Simulation summary

Q: What does LAK on r²SCAN geometries give for the metal with the most spin at an O vacancy holding one H (charge 0; with one electron trapped on metals) in glassy Ga2O3 (remark: not checked against measurements; a learned potential made the glass; the isotropic part lacks core polarization; such forms are almost never the stable ones; some sites may ionize in a larger cell)?
A: The isotropic ⁶⁹Ga hyperfine coupling (mean over 23 sites where that is Ga) is 2683 MHz, the isotropic ⁶⁹Ga hyperfine coupling (lowest of 23 sites where that is Ga) is 1002 MHz, the isotropic ⁶⁹Ga hyperfine coupling (highest of 23 sites where that is Ga) is 4836 MHz, the scatter (1σ) of the isotropic ⁶⁹Ga hyperfine coupling (over 23 sites where that is Ga) is 1156 MHz, the isotropic ⁶⁹Ga hyperfine coupling (mean over the 11 sites where it's bonded to 3 O) is 2613 MHz and the isotropic ⁶⁹Ga hyperfine coupling (mean over the 5 sites where it's bonded to 3 O and 1 H) is 2963 MHz.

Q: What does LAK on r²SCAN geometries give for a Ga atom (neighbours O at 1.81, 1.84 and 1.92 Å; nearest metal In at 2.99 Å; 1.82 Å from the defect) with the most spin in its sphere at an O vacancy (charge +1; the missing O was bonded to 2 Ga and 1 Zn; nearest metals Ga at 1.8 Å, Ga at 1.8 Å, Zn at 2.2 Å, Ga at 3.2 Å and In at 3.4 Å) in reduced-density amorphous InGaZnO4 (ρ = 5.24 g cm⁻³) (remark: not checked against measurements; a learned potential made the glass; the isotropic part lacks core polarization; this form is never the stable one in HSE06)?
A: The isotropic ⁶⁹Ga hyperfine coupling is 1244 MHz, the principal ⁶⁹Ga hyperfine value (smallest in size) is 1185 MHz, the principal ⁶⁹Ga hyperfine value (middle in size) is 1190 MHz and the principal ⁶⁹Ga hyperfine value (largest in size) is 1357 MHz.

Q: What does HSE06 on r²SCAN geometries give for a Ga atom (neighbours O at 1.81, 1.86, 1.87 and 1.91 Å; nearest metal Ga at 3.05 Å; 4.68 Å from the defect) at an O vacancy (charge +1; the missing O was bonded to 1 Ga and 3 Zn; nearest metals Ga at 1.8 Å, Zn at 2.1 Å, Zn at 2.7 Å, Ga at 2.8 Å and Zn at 3.1 Å) in a-GaZnO (Ga:Zn = 1:1) (remark: not checked against measurements; a learned potential made the glass; this method's Ga and In couplings were 30 to 70% too small in two measured radicals; the isotropic part lacks core polarization; this form is never the stable one in HSE06)?
A: The isotropic ⁶⁹Ga hyperfine coupling is 45.6 MHz, the principal ⁶⁹Ga hyperfine value (smallest in size) is 43.2 MHz, the principal ⁶⁹Ga hyperfine value (middle in size) is 43.8 MHz and the principal ⁶⁹Ga hyperfine value (largest in size) is 49.8 MHz.

Q: What does LAK on r²SCAN geometries give for a Ga atom (neighbours O at 1.78, 1.81 and 1.87 Å; nearest metal Ga at 2.80 Å; 1.93 Å from the defect) at an O vacancy (charge +1; the missing O was bonded to 3 Ga; nearest metals Ga at 1.7 Å, Ga at 1.9 Å, Ga at 2.3 Å, In at 3.5 Å and Ga at 3.7 Å) in a-InGaO (In:Ga = 1:5) (remark: not checked against measurements; a learned potential made the glass; the isotropic part lacks core polarization; this form is never the stable one in HSE06)?
A: The isotropic ⁶⁹Ga hyperfine coupling is 551 MHz, the principal ⁶⁹Ga hyperfine value (smallest in size) is 497 MHz, the principal ⁶⁹Ga hyperfine value (middle in size) is 504 MHz and the principal ⁶⁹Ga hyperfine value (largest in size) is 653 MHz.

Task: estimate the HSE06 on r²SCAN geometries result for a Ga atom (neighbours O at 1.80, 1.81, 1.87 and 1.95 Å; nearest metal Ga at 3.10 Å; 3.39 Å from the defect) at interstitial H (charge 0; as H on metal; nearest metals Zn at 1.7 Å, Zn at 2.8 Å, Ga at 3.2 Å, Ga at 3.3 Å and Ga at 3.4 Å) in a-GaZnO (Ga:Zn = 2:1) (remark: a learned potential made the glass; this method's Ga and In couplings were 30 to 70% too small in two measured radicals; the isotropic part lacks core polarization; this form is never the stable one in HSE06).
Answer: isotropic ⁶⁹Ga hyperfine coupling -8.3 MHz, principal ⁶⁹Ga hyperfine value (smallest in size) -7.5 MHz, principal ⁶⁹Ga hyperfine value (middle in size) -8.6 MHz and principal ⁶⁹Ga hyperfine value (largest in size) -8.7 MHz

Q: What does LAK on r²SCAN geometries give for a Ga atom (neighbours O at 1.81, 1.83 and 1.86 Å; nearest metal Ga at 2.76 Å; 1.86 Å from the defect) at an O vacancy (charge +1; the missing O was bonded to 3 Ga; nearest metals Ga at 1.5 Å, Ga at 1.9 Å, Ga at 2.2 Å, Ga at 3.2 Å and Ga at 3.6 Å) in amorphous Ga-Zn oxide (Ga:Zn = 5:1) (remark: not checked against measurements; a learned potential made the glass; the isotropic part lacks core polarization; this form is never the stable one in HSE06)?
A: The isotropic ⁶⁹Ga hyperfine coupling is 927 MHz, the principal ⁶⁹Ga hyperfine value (smallest in size) is 867 MHz, the principal ⁶⁹Ga hyperfine value (middle in size) is 870 MHz and the principal ⁶⁹Ga hyperfine value (largest in size) is 1046 MHz.

Q: What does HSE06 on r²SCAN geometries give for a Ga atom (neighbours O at 1.83, 1.88 and 1.95 Å; nearest metal Zn at 3.04 Å; 1.77 Å from the defect) with the most spin in its sphere at an O vacancy (charge +1; the missing O was bonded to 3 Ga; nearest metals Ga at 1.8 Å, Ga at 2.4 Å, Ga at 2.8 Å, Ga at 2.9 Å and Ga at 3.1 Å) in non-crystalline In–Ga–Zn oxide with [In]:[Ga]:[Zn] = 1:4:1 (remark: not checked against measurements; a learned potential made the glass; this method's Ga and In couplings were 30 to 70% too small in two measured radicals; the isotropic part lacks core polarization; this form is never the stable one in HSE06)?
A: The isotropic ⁶⁹Ga hyperfine coupling is 3105 MHz, the principal ⁶⁹Ga hyperfine value (smallest in size) is 3021 MHz, the principal ⁶⁹Ga hyperfine value (middle in size) is 3023 MHz and the principal ⁶⁹Ga hyperfine value (largest in size) is 3272 MHz.

Q: What does LAK on r²SCAN geometries give for a Ga atom (neighbours O at 1.81, 1.84, 1.90 and 1.95 Å; nearest metal Zn at 2.79 Å; 4.5 Å from the defect) at an O vacancy holding one H (charge 0; as H on metal; the missing O was bonded to 1 Ga and 3 Zn; nearest metals Ga at 1.8 Å, Zn at 2.1 Å, Zn at 2.2 Å, Zn at 3.0 Å and Ga at 3.3 Å) in amorphous Ga-Zn oxide (Ga:Zn = 1:2) (remark: not checked against measurements; a learned potential made the glass; the isotropic part lacks core polarization; this form is never the stable one in HSE06)?
A: The isotropic ⁶⁹Ga hyperfine coupling is 40.5 MHz, the principal ⁶⁹Ga hyperfine value (smallest in size) is 38.8 MHz, the principal ⁶⁹Ga hyperfine value (middle in size) is 39.0 MHz and the principal ⁶⁹Ga hyperfine value (largest in size) is 43.6 MHz.

Task: estimate the r²SCAN result for a Ga atom (neighbours O at 1.84, 1.85, 1.89 and 1.97 Å; nearest metal In at 3.15 Å; 7.52 Å from the defect) at an O vacancy (charge +1; the missing O was bonded to 1 In, 1 Ga and 1 Zn; nearest metals Zn at 2.1 Å, In at 2.4 Å, Ga at 2.4 Å, Ga at 2.6 Å and Zn at 3.2 Å) in amorphous In-Ga-Zn oxide (In:Ga:Zn = 3:2:1) (remark: not checked against measurements; a learned potential made the glass; this method's Ga and In couplings were 30 to 70% too small in two measured radicals; the isotropic part lacks core polarization; this form is never the stable one in HSE06).
Answer: isotropic ⁶⁹Ga hyperfine coupling 66.2 MHz, principal ⁶⁹Ga hyperfine value (smallest in size) 62.6 MHz, principal ⁶⁹Ga hyperfine value (middle in size) 62.9 MHz and principal ⁶⁹Ga hyperfine value (largest in size) 73.1 MHz

Q: What does r²SCAN give for a Ga atom (neighbours O at 1.86, 1.87, 1.96 and 2.08 Å; H at 1.70 Å; nearest metal In at 3.08 Å; 1.7 Å from the defect) at an O vacancy holding two H (charge +1; as two H on metals; the missing O was bonded to 1 In, 1 Ga and 1 Zn; nearest metals Zn at 1.7 Å, Ga at 2.0 Å, In at 2.3 Å, Ga at 2.8 Å and Zn at 3.6 Å) in non-crystalline In–Ga–Zn oxide with [In]:[Ga]:[Zn] = 2:1:1 (remark: a learned potential made the glass; the structure isn't a minimum in HSE06; this method's Ga and In couplings were 30 to 70% too small in two measured radicals; the isotropic part lacks core polarization; this form is never the stable one in HSE06)?
A: The isotropic ⁶⁹Ga hyperfine coupling is 207 MHz, the principal ⁶⁹Ga hyperfine value (smallest in size) is 182 MHz, the principal ⁶⁹Ga hyperfine value (middle in size) is 186 MHz and the principal ⁶⁹Ga hyperfine value (largest in size) is 251 MHz.

Q: What does HSE06 on r²SCAN geometries give for the metal with the most spin at an O vacancy (charge +1) in non-crystalline In–Ga–Zn oxide with [In]:[Ga]:[Zn] = 2:1:3 (remark: not checked against measurements; a learned potential made the glass; this method's Ga and In couplings were 30 to 70% too small in two measured radicals; the isotropic part lacks core polarization; such forms are almost never the stable ones; some sites may ionize in a larger cell)?
A: The isotropic ⁶⁹Ga hyperfine coupling (mean over 6 sites where that is Ga) is 1312 MHz, the isotropic ⁶⁹Ga hyperfine coupling (lowest of 6 sites where that is Ga) is 838 MHz, the isotropic ⁶⁹Ga hyperfine coupling (highest of 6 sites where that is Ga) is 2040 MHz and the scatter (1σ) of the isotropic ⁶⁹Ga hyperfine coupling (over 6 sites where that is Ga) is 452 MHz.

Task: estimate the LAK on r²SCAN geometries result for a Ga atom (neighbours O at 1.87, 1.91 and 1.92 Å; nearest metal Zn at 2.99 Å; 1.64 Å from the defect) with the most spin in its sphere at an O vacancy (charge +1; the missing O was bonded to 2 Ga and 1 Zn; nearest metals Ga at 1.6 Å, Zn at 2.6 Å, Ga at 2.7 Å, Ga at 2.9 Å and Ga at 3.1 Å) in non-crystalline In–Ga–Zn oxide with [In]:[Ga]:[Zn] = 1:2:1 (remark: not checked against measurements; a learned potential made the glass; the isotropic part lacks core polarization; this form is never the stable one in HSE06).
Answer: isotropic ⁶⁹Ga hyperfine coupling 3287 MHz, principal ⁶⁹Ga hyperfine value (smallest in size) 3210 MHz, principal ⁶⁹Ga hyperfine value (middle in size) 3211 MHz and principal ⁶⁹Ga hyperfine value (largest in size) 3440 MHz